DFT results

## Sr2AgAuO4 [C2/m]
DFT (r2SCAN) results
transverse speed of sound in a polycrystal: 2.155 km/s
elastic Debye temperature: 288.1 K